Simulation summary

We ran HSE06 on r2SCAN geometries on an O atom (bonded to 2 In and 2 Ga at 1.91 to 2.31 Å) in amorphous oxide of In and Ga in the atomic ratio 1:1 (no defects, quench #2) (remark: such values missed their lab check; a learned potential made the glass; the sign means little, as η is near 1) and found that its ¹⁷O quadrupole coupling constant (C_Q) is -2.66 MHz.